Computed values

crystal & space group & system & functional & remark & result \\
\hline
hexagonal Hf$_{4}$C$_{2}$SbAs & P-6m2, #187 & Ti-on-Hf substitution ($\mathrm{Ti_{Hf}}$) (site 1 of 2), 1 in every 16 substituted & DFT (r2SCAN) & - & energy of substitution 0.3 eV \\
D03 Fe$_{3}$Ge & - & Ag-on-Fe substitution ($\mathrm{Ag_{Fe}}$) (next to 4 Fe and 4 Ge), x_Ag = 16.7% & MS1 & - & DOS near E$_{F}$ (about ±0.4 eV) 0.527 states/eV per atom; near-E$_{F}$ spin polarization -14.05 %; net spin magnetisation per cell 11.07 Bohr magnetons; largest single-site spin moment (m$_{max}$) 2.614 Bohr magnetons \\
orthorhombic In$_{2}$Ga$_{2}$Al$_{3}$Sb$_{7}$ & Imm2, #44 & Zn-on-Al substitution ($\mathrm{Zn_{Al}}$) (site 1 of 2), 1 in every 6 substituted & hybrid DFT (HSE06) & - & theoretical largest E$_{g}$ near the Fermi energy 0.938 eV; theoretical HOMO-LUMO gap 0.000 eV \\
LiCaAs & - & (001)-cut slab, ≈8 Å thick, Ca → Sr substitution at the outermost Ca sites & DFT (PBEsol) & - & electron affinity (EA) 1.7 eV \\
orthorhombic MgPb$_{2}$S$_{3}$ & Immm, #71 & (100) surface plane, 7.9 Å thick & r²SCAN+rVV10 & - & electron affinity (EA) 2.9 eV \\
tetragonal Sc$_{2}$CrIr$_{5}$B$_{2}$ & P4/mbm, #127 & - & r²SCAN+rVV10 & - & DOS near E$_{F}$ (about ±0.4 eV) 0.340 states/eV per atom; near-E$_{F}$ spin polarization 65.73 %; largest single-site spin moment (m$_{max}$) 2.780 Bohr magnetons \\
Pd$_{7}$Ni$_{5}$ & - & (100)-cut slab, ≈11-Å-thick layer & DFT (PBEsol) & - & DOS near E$_{F}$ (about ±0.2 eV) 1.601 states/eV per atom; near-E$_{F}$ spin polarization -68.85 %; largest single-site spin moment (m$_{max}$) 0.890 Bohr magnetons \\
tetragonal Nb$_{4}$Sn$_{3}$ & I4/mmm, #139 & (101) surface plane, 10.6 Å thick & mBEEF & doubtful: it includes the strain energy of another functional's geometry & E$_{surf}$ 1.8 J/m^2 \\
hexagonal HfZrN$_{2}$ & P-6m2, #187 & (11-20) surface plane, 4.7 Å thick & DFT (PBEsol) & - & DOS near E$_{F}$ (about ±0.2 eV) 0.659 states/eV per atom \\
monoclinic MgCd$_{7}$Se$_{3}$Te$_{5}$ & Cm, #8 & neutral Cd vacancy ($\mathrm{V_{Cd}}$) (site 2 of 5), 32-site supercell & hybrid DFT (HSE06) & - & theoretical largest E$_{g}$ near the Fermi energy 1.546 eV; theoretical HOMO-LUMO gap 0.000 eV \\
Ruddlesden-Popper strontium orthotitanate & - & Sc-on-Sr substitution ($\mathrm{Sc_{Sr}}$), 1 in every 10 substituted & DSH & doubtful & net spin magnetisation per cell 0.500 Bohr magnetons; largest single-site spin moment (m$_{max}$) 0.107 Bohr magnetons \\
tetragonal CaBiO$_{2}$I & I4mm, #107 & (100) surface plane, 9.9 Å thick & r²SCAN+D3(BJ) & - & theoretical direct band gap 0.882 eV \\
tetragonal Ba$_{3}$TaSn$_{2}$O$_{9}$ & P4/mmm, #123 & - & DFT (PBEsol) & - & DOS near E$_{F}$ (about ±0.4 eV) 0.103 states/eV per atom \\
orthorhombic CoPd$_{2}$ & Immm, #71 & (001) surface plane, 12.1 Å thick & DFT (PBEsol) & - & magnetization M 0.9 μ_B/atom \\
orthorhombic Ti$_{2}$Ru$_{3}$RhAl$_{2}$ & Pmm2, #25 & W-on-Ru substitution ($\mathrm{W_{Ru}}$) (next to 2 Al, 2 Rh, 4 Ru and 6 Ti), 1 in every 12 substituted & DFT (PBEsol) & - & energy of substitution 2.3 eV \\
monoclinic Ag$_{6}$Zn$_{6}$Sn & C2/m, #12 & Mg-on-Zn substitution ($\mathrm{Mg_{Zn}}$) (site 1 of 2), 1 in every 12 substituted & DFT (LDA) & - & DOS near E$_{F}$ (about ±0.4 eV) 0.265 states/eV per atom \\
monoclinic Sc$_{8}$FeCu$_{2}$ & C2/m, #12 & (110) surface plane, 4.5 Å thick & hybrid DFT (HSE06) & - & work function 3.0 eV \\
Ni2GeO4 & Fd-3m & Cr substituting for Ge, 1 in 4 & DFT (r2SCAN) & - & net spin magnetisation per cell 18 Bohr magnetons \\
TaMoSe$_{4}$ & - & neutral Se vacancy ($\mathrm{V_{Se}}$) (next to 1 Mo and 2 Ta) in a sheet, relative to the pure elements, supercell of 36 atoms & DFT (r2SCAN) & - & E$_{form}$ 2.6 eV \\
Hf3ZrS8 & R-3m & - & r²SCAN+D3(BJ) & - & cell volume per atom 23 Å³/atom \\
monoclinic SnSSe & C2/c, #15 & 2D slab, 2-layer & HSE06+D3 & - & mean distance to the closest neighbouring atom 2.598 Å; thickness t measured between outermost atomic centres 9.435 Å; average interlayer spacing 6.263 Å \\
GaSF & - & neutral Ga vacancy ($\mathrm{V_{Ga}}$) in a sheet, relative to the pure elements, supercell of 48 atoms & DFT (PBEsol) & - & E$_{form}$ 6.2 eV \\
ZrTi4NbN6 & P2/m & neutral Ti vacancy (site 1 of 2), 24-atom cell & DFT (PBEsol) & - & DOS near E$_{F}$ (about ±0.4 eV) 0.364 states/eV per atom \\
La6NSe3S2 & C2/m & - & DFT (PBEsol) & - & E$_{form}$ -2.0 eV/atom \\